compound & symmetry & system & functional & remark & result \\
\hline
4H-SiC & P63mc & vacancy of C next to interstitial H, on the quasi-cubic site of C, net spin 1 μB at charge 0 and 0 μB at charge -1 & r2SCAN + one-dimensional multiphonon theory with HSE06 coupling & from an extrapolated curve; other routes probably dominate; such values missed their lab check badly, and real capture can be far faster & σ$_p$ (direct multiphonon, 300 K, q = -1) 2.9e-23 cm² \\
monoclinic HfO$_2$ & - & ($\mathrm{N_{O}}$–$\mathrm{Vac_{O}}$) defect complex, on O bonded to 3 Hf at 2.08 Å on average and O bonded to 3 Hf at 2.08 Å on average, magnetization 1 μB per cell at charge +2 and 0 μB per cell at charge +1, not the lowest-energy form at charge +1 & r2SCAN + one-dimensional multiphonon theory with HSE06 coupling & one charge is never the lowest (negative U); the host also self-traps holes; from an extrapolated curve; such values missed their lab check badly, and real capture can be far faster & σ$_p$ (direct multiphonon, 300 K, q = +1) 2.5e-17 cm² \\
monoclinic ZrO$_2$ & P2$_1$/c & $\mathrm{Pb_{Zr}}$, N↑ − N↓ equivalent to 1 μB at q = -1 and 0 μB at q = -2 & HSE06 + one-dimensional multiphonon theory & one charge is never the lowest (negative U); such values missed their lab check badly, and real capture can be far faster & electron capture cross section by direct multiphonon emission at room temperature for the defect in charge state -1 8.3e-21 cm²; electron capture cross section by direct multiphonon emission at 150 K for the defect in charge state -1 7.1e-22 cm²; electron capture cross section by direct multiphonon emission at 450 K for the defect in charge state -1 6.1e-20 cm²; direct multiphonon electron capture coefficient at room temperature for the defect in charge state -1 5.6e-14 cm³/s; E$_a$ of the electron capture cross section around 300 K, defect initially in charge state -1 0.11 eV \\